We ran HSE06 hybrid DFT on Hf7SiO16 (P1) and found that its theoretical band gap is 6.11 eV.